DFT results

tetragonal BaV4O9 (P4/n) by r²SCAN+U -> bulk modulus B0 51 GPa
Nb6V3O11 (C2/m) by r²SCAN+U -> bulk modulus B0 178 GPa
tetragonal MoC (molybdenum monocarbide) (I41md) by DFT-r2SCAN -> bulk modulus B0 367 GPa
cubic PdBe2 (Fd-3m) by DFT-PBEsol -> bulk modulus B0 174 GPa
tetragonal Li2BaSiS4 (I-42m) by DFT-r2SCAN -> bulk modulus B0 44 GPa
Ag2CuO4 (P-1) by r²SCAN+U -> bulk modulus B0 76 GPa
tetragonal Os11IrSi12 (P4/mmm) by DFT-r2SCAN -> bulk modulus B0 316 GPa
trigonal Ti2Ta2C3Cl2 (P-3m1) by DFT (LDA) -> bulk modulus B0 92 GPa
orthorhombic Ag2ZnGa (Pmm2) by r²SCAN+rVV10 -> bulk modulus B0 101 GPa
Pt2HgIn3 (Pn-3m) by r²SCAN+rVV10 -> bulk modulus B0 112 GPa
cubic Tl3TaTe4 (I-43m) by r²SCAN+rVV10 -> bulk modulus B0 22 GPa
2H-tungsten ditelluride (P63/mmc) by r²SCAN+rVV10 -> bulk modulus B0 41 GPa
Zn(OH)2·H2O (P1) by DFT-r2SCAN -> bulk modulus B0 31 GPa
triclinic SrCaCr(PO4)2 (P-1) by r²SCAN+U -> bulk modulus B0 77 GPa
orthorhombic CsPdTe (Pnma) by DFT-PBEsol -> bulk modulus B0 20 GPa
CrWO4 (Cmmm) by r²SCAN+U -> bulk modulus B0 245 GPa